Q: What does HSE06 give for Zr2IrNi3Si4 (space group P-4m2)?
A: The density of states within about 0.4 eV of the Fermi level is 0.279 states/eV per atom.

Q: What does PBEsol+DMFT give for tetragonal intermetallic Zr₃Fe₂Rh (space group P4/mmm)?
A: The largest lasting moment of a d shell in the paramagnet is 0.590 μB and the largest instantaneous moment of a d shell is 1.794 μB.

Task: estimate the rVV10 result for a two-dimensional (2D) nanosheet of triclinic ZnAs₂F₁₂ (space group P-1) (1-layer slab).
Answer: calculated smallest direct gap 3.999 eV

Q: What does HSE06 give for a (11-20) slab of rhombohedral Ti₂Cr₂C₃N (space group R-3m) (film thickness 5.9 Å)?
A: The calculated band gap is 0.00 eV.

Q: What does BEEF-vdW give for a (11-20) slab of rhombohedral calcium nitride hydride (space group R-3m) (film thickness 3.5 Å)?
A: The ionization energy is 2.98 eV.

Task: estimate the r2SCAN+D3(BJ) result for a neutral Cs-on-K antisite in cubic cesium potassium rhodium chloride (Cs₂KRhCl₆) (space group Fm-3m) (40-atom cell, μi = μi(pure element)).
Answer: formation energy 0.72 eV

Q: What does HSE06 give for a neutral vacant In site (site 2 of 3) in tetragonal intermetallic Sc₂RhIn₈ (space group P4/mmm) (33 atoms per supercell)?
A: The density of states within about 0.4 eV of the Fermi level is 0.340 states/eV per atom.

Task: estimate the PBEsol result for a (11-20) slab of trigonal CsAgTeCl₆ (space group P312) (film thickness 10.4 Å).
Answer: electron affinity 4.52 eV